Calculated properties

Calculations on Al$_{\mathrm{Sn}}$ in SnAu (Cmcm) (-1.5% (11$\bar{2}$0) epitaxial strain, dopant fraction 1/16) with PET-MAD-S 1.6 (machine-learned potential) yield a substitution energy E$_{sub}$ of -0.31 eV. With DFT-LDA, we obtain for C$_{\mathrm{P}}$ in boron phosphide (R3m) (site fraction 1/25) (remark: doubtful: it includes the strain energy of another functional's geometry) a substitution energy E$_{sub}$ of 1.12 eV.